O interstitial in amorphous InGaZnO4 (cooling rate 270 K/ps), at a site where it rests at charge 0 as a peroxide ion, with O bonded to Zn at 2.00 Å, In at 2.07 Å, Ga at 2.30 Å, and O bonded to Ga at 1.95 Å, In at 2.31 Å, In at 2.56 Å / HSE (remark: a learned potential made the glass; not checked against measurements, and a related check on crystals missed; a single hole may be bound too weakly; one site in one model; includes a lasting rearrangement of the glass) / effective correlation energy U -0.57 eV